Computed values

crystal	space group	case	method	remark	result
Si0.5Ge0.5(100)-(2×1), with one F on each dimer atom	-	etch step (*Si)SiF3 + F(g) → *Si• + SiF4(g) (F• breaking the last Si-Si back bond; once the site has reacted with 2 F2), at a site where one Si atom starts bonded to F at 1.56, F at 1.58, F at 1.59, Si at 2.34 Å, 1.22 nm² cell	RPBE//r²SCAN+rVV10	not checked against measurements; one random arrangement of the alloy	energy of the separated products relative to the separated reactants -4.94 eV
Mn replacing Si at the coincidence-lattice interface between Si-terminated CoSi$_2$(111) and N-terminated TaN(0001) in the WC structure	-	most energetically favourable site, 1 impurity atom per 0.86 nm², cell matching 7:12, misorientation 10.9°, strain on TaN -2.2%/-2.2%	DFT (r2SCAN)	an idealized interface, with no sites tried inside the TaN; a lower structure may exist; the clean interface may be only metastable	distance between the manganese solute and its closest nitrogen neighbor 1.93 Å; distance between the manganese solute and its closest cobalt neighbor 2.45 Å; distance between the manganese solute and its closest tantalum neighbor 2.59 Å; distance between the manganese solute and its closest silicon neighbor 2.60 Å; Bader charge of the Mn solute 1.10 e; Hirshfeld-projected local moment on the Mn impurity atom 2.99 Bohr magnetons
amorphous SiO2 on amorphous InGaZnO4	-	In atom (bonded to 5 O at 1.97 to 2.34 Å; 3.1 Å from the defect's centre; 0.4 Å into the amorphous SiO2 from the interface) at an O vacancy with added H and F (charge +2; 0.3 Å into the amorphous InGaZnO4 from the interface) in a stack	HSE06 ΔSCF	atoms' shifts narrowly missed their lab check; one small model of the interface; includes a wider rearrangement of the stack	defect-induced shift in the In 3d binding energy of the same atom 0.85 eV
bare β-Si3N4(10-10)	-	C atom (in C2H5; bonded to 2 H and C, and to Si of the surface) of reacted ZnEt2 (split into C2H5Zn (on N) and C2H5 (on Si)), coverage 0.76 per nm²	HSE06 ΔSCF on r²SCAN+rVV10 geometries	not checked against measurements; other products may be lower	C 1s XPS binding-energy shift relative to C bonded to 2 H, C and Zn in gas-phase DEZn 0.46 eV
nickel germanide NiGe	Pnma, #62	MnP prototype, b < a < c setting, [010] tensile loading, other stresses relaxed to zero	DFT (r2SCAN)	-	strain energy at 11.2% tensile strain 56.7 meV per atom; strain energy at 11.9% tensile strain 62.7 meV per atom; strain energy at 12.2% tensile strain 65.8 meV per atom; strain energy at 12.5% tensile strain 53.2 meV per atom
(Ba, W) co-doped monoclinic HfO$_2$ (P21/c) with 6.25% Ba and 6.25% W on the cation sites	-	cell and ions relaxed to zero stress, single Hf$_{28}$Ba$_2$W$_2$O$_{64}$ SQS cell	r²SCAN+rVV10	-	average Bader charge per Ba atom 1.55 e; average Bader charge per Hf atom 2.72 e; average Bader charge per W atom 3.15 e; average Bader charge per O atom -1.34 e
amorphous phase of In-Ga-Zn-O with 3:1:1 cation stoichiometry	-	O atom (neighbours Zn at 1.96 Å (which has 3 O), Ga at 1.97 Å (5 O), In at 2.26 Å (6 O), In at 2.28 Å (5 O)), quenched, defect-free, sample ID 8, 1 eV broadening applied, energy calibrant: measured ZnO peak	r²SCAN with a full core hole	such values missed their lab check; a learned potential made the glass	rising-edge energy at 0.25 Mb in the O K-edge absorption spectrum 531.98 eV; O K-edge XAS centroid (528–548 eV) 538.43 eV; O K-edge XAS peak position (1st of 2 peaks) 534.1 eV; O K-edge XAS peak position (peak 2 of 2) 539.2 eV
gaseous InF2I	-	name: difluoroiodoindium	G0W0@ωB97X-D3(BJ)//ωB97X-D3(BJ)	-	BE of occupied level 1 (levels counted from the highest, degeneracies grouped) 10.9 eV
amorphous In-Ga-Zn oxide (In:Ga:Zn = 1:2:1)	-	Zn atom (bonded to 4 O; 3.23 Å from the defect) at interstitial H (charge +1; as a hydroxyl; nearest metals In at 2.6 Å, Zn at 2.7 Å, In at 2.8 Å, Zn at 2.9 Å and In at 3.0 Å)	DFT (r2SCAN)	such values missed their lab check; a learned potential made the glass	⁶⁷Zn NMR quadrupolar coupling parameter C_Q 32.1 MHz; quadrupolar asymmetry 0.76
Si	Fd-3m, #227	ordered alloy with nitrogen at a site fraction x = 1/16 on the silicon sublattice, Si$_{15}$N (R3m), uncharged cell, pure shear stress on (111) along [11-2], other stresses zero	DFT (r2SCAN)	the cell distorts with no load, and only one orientation of that was followed	energy increase ΔE relative to the unsheared crystal at 15.8% shear strain 58.4 meV per atom; energy increase ΔE relative to the unsheared crystal at 16.2% shear strain 61.4 meV per atom
layered hexagonal (held flat) ZnO with Hf on 2.08% of the cation sites and compensating vacancies on 2.08% of the cation sites	-	stress-free, one quasi-random Zn46HfO48 cell	DFT (r2SCAN)	not checked against measurements	E − E$_{wz}$ 86.6 meV per formula unit
amorphous In-Ga-O with In:Ga = 1:2	-	In atom (bonded to 5 O; 3.96 Å from the defect) at interstitial H (charge -1; as a hydroxyl; nearest metals Ga at 2.5 Å, In at 2.7 Å, Ga at 3.1 Å, In at 3.2 Å and Ga at 3.2 Å)	LAK on r²SCAN geometries	such values missed their lab check, which had only other elements; a learned potential made the glass; the structure isn't a minimum in HSE06; metals trap two of the electrons, and in HSE06 such forms are almost never as stable as charge +1; includes a lasting rearrangement of the glass	¹¹⁵In nuclear quadrupole coupling constant (C_Q) 194 MHz